Calculated properties

SiGe (F-43m) at a substitutional Mn doping level of 3.7×10²⁰ cm⁻³ (Ge-site dopant fraction x = 1.56%), ordered alloy, periodically repeated neutral dopants, lattice constants fixed at the undoped r2SCAN values, no SOC
functional: r2SCAN
remark: not checked against measurements; its carriers are neither clearly free nor bound
shift of the conduction band edge on doping (aligned at the host's cores): 0.010 eV
spectral weight kept by the conduction band edge: 89 %
share of the conduction band edge on Mn: 10 %
spin splitting of the conduction band edge (minority minus majority): -0.079 eV